Simulation summary

Calculations on Al replacing Sc complexed with F replacing O in cubic scandium oxide (Ia-3) (minimum-energy configuration at every charge state) with DD-r2SCAN (remark: the supercell may bias an open shell's anisotropy; not checked against measurements) yield a lowest principal elastic dipole moment at charge 0 (positive sign: defect expands the lattice) of -9.1 eV, a second-largest principal component of the elastic dipole tensor for charge state 0 (positive if the defect expands the lattice) of -6.1 eV and a P_1 in the 0 charge state (elastic dipole principal values ordered P_1 ≥ P_2 ≥ P_3, positive for dilatation of the crystal) of -5.5 eV.

With r2SCAN ΔSCF on r2SCAN+rVV10 geometries, we obtain for a surface O atom (bonded to Si, and to Al of the adsorbate; 0.6 Å below the adsorbate-free surface's top heavy atom; one of 2 alike) beside the adsorbed product of the step O-H* + O-AlBr2* → (O)2AlBr* + HBr (earlier: AlBr3 monomer binds at O-H and loses Br as HBr) on a-SiO2 (4.1 OH/nm²) (surface coverage 0.69 nm⁻²) (remark: its lab check passed, but had no case like this; one small patch, and a learned potential made the glass; the surface is metastable, as it has a lower form; the product may have lower forms) a binding energy E_b of the oxygen 1s level with respect to the vacuum level of the surface without adsorbates (calibrated to one measured line) of 537.08 eV, an O 1s CLS relative to the substrate component of -1.12 eV, an O 1s initial-state shift vs. the substrate line of -1.10 eV and a final-state component of the O 1s CLS (referenced to the substrate line) of -0.02 eV.

With PBEsol ΔSCF on r2SCAN geometries, we obtain for Al replacing Ga complexed with F replacing N in wurtzite gallium nitride (charge 0, atom: N with 1 Al at 1.85 Å and 3 Ga at 1.95 to 1.97 Å, 1.9 Å from the defect) (remark: such values missed their lab check) a N 1s core-level binding energy shift from the defect-free crystal of 0.03 eV.

Calculations on interstitial O atom in the vicinity of the a-Al2O3/a-SiO2 interface (0.1 Å deep in the a-SiO2 layer measured from interface 2, with bonds to 1 Al and 1 O when charged +1, and to 3 Al when charged -2) with r2SCAN (remark: one site in one model; not converged with the cell's size; the same calculation in HSE06 missed its lab check) yield a Hubbard U of the defect level, U_eff, with q = 0 as the middle charge state of 1.70 eV.

Calculations on a Ga atom (bonded to 5 O; 3.67 Å from the defect) at an O vacancy (charge 0; the missing O was bonded to 3 Ga; nearest metals Ga at 1.4 Å, Ga at 1.6 Å, Ga at 2.3 Å, Ga at 3.1 Å and Ga at 3.6 Å) in amorphous Ga2O3 with r2SCAN (remark: such values missed their lab check; a learned potential made the glass) yield a ⁷¹Ga QCC (C_Q) of 9.1 MHz and a η (EFG) of 0.79.

With RPBE on r2SCAN+rVV10 geometries, we obtain for one Ti atom on defect-free freestanding single-layer 1H-MoSe2 (remark: not checked against measurements; the saddle is unconfirmed; a trap on the path costs more to leave; the highest hop lies on one face, not in the crossing; assumes that the spin changes freely) a permeation barrier across the sheet, referenced to the landing site of 0.28 eV.

With CCSD(T) with measured sublimation enthalpies and rev-vdW-DF2's formation energy of the solid, we obtain for the reaction Ti(C6H6)2(g) + 2/3 Si3H8(g) → TiSi2(s) + C6H6(g) + 3 C2H2(g) + 8/3 H2(g) a ΔH_298K for the reaction of 4.03 eV.

With optB88-vdW//rev-vdW-DF2, we obtain for Al(CH3)2Cl on Al/Sc-terminated Al3Sc(111) at an initial Al adatom coverage of 16.4 × 10¹⁴ cm⁻² (periodic surface cell of 1.16 square nanometres) (remark: the same calculation in rev-vdW-DF2 missed its lab check on clean surfaces; the surface itself rearranges; an adsorbed state may be short-lived; it binds differently on the clean surface) a ΔE_ads relative to the clean surface (positive = weaker adsorption) of -0.05 eV.

With HSE06, we obtain for Si replacing B complexed with a B vacancy in c-boron nitride (charge 0, spin 1, about Cs symmetry, nucleus: N with 3 B at 1.52 to 1.53 Å, with the most spin) a smallest-magnitude principal value of the ¹⁴N hyperfine tensor of 7.98 MHz, an intermediate-magnitude principal value of the ¹⁴N hyperfine tensor of 8.36 MHz, a largest-magnitude principal value of the ¹⁴N hyperfine tensor of 62.5 MHz and a core contribution to A_iso(¹⁴N) of -18.0 MHz.

With HSE06 on r2SCAN geometries, we obtain for an O atom (bonded to 1 In, 1 Ga and 1 Zn at 1.89 to 2.10 Å) in a-InGaZnO (In:Ga:Zn = 2:1:3) (pristine structure from quench run 5) (remark: such values missed their lab check; a learned potential made the glass) a ¹⁷O quadrupolar coupling constant C_Q of 5.42 MHz.

With ωB97X-D3(BJ), we obtain for the transition state of the gas-phase ligand exchange Co(acac)2 + Si2H6 → CoH(acac) + CH3C(O)CHC(CH3)OSiH2SiH3 (quartet path; acac: acetylacetonate) a bond-forming Si···O distance of 1.85 Å and a Mayer bond order between the bond-forming Si and O atoms of 0.58.

With harmonic transition-state theory on rev-vdW-DF2, we obtain for the reaction Hf(MeCp)2(NH)* → Hf(MeCp)(NH)* + (MeCp)* on Hf/N-terminated HfN(100) (remark: this method missed its lab check on barriers) a base-10 logarithm of the per-site reverse rate constant in s⁻¹ at 300 °C and unit coverages of 8.9.